Computed values

* O vacancy with added H near the amorphous HfO2/amorphous Al2O3 interface, 0.9 Å into the a-HfO2 from interface 1: HSE06 (remark: one site in one model; this method missed its lab check) isotropic HFCC (177Hf) of the atom with the largest spin population, charge state 0 37.1 MHz
* O vacancy near the interface of HfO2 on SiO2 on Si(001), 3.6 Å into amorphous HfO2 from interface 3 (the second SiO2/HfO2 interface), site bonded to 3 Hf: HSE06 (remark: one site in one model; this method missed its lab check) isotropic HFCC (177Hf) of the atom with the largest spin population, charge state +1 435.8 MHz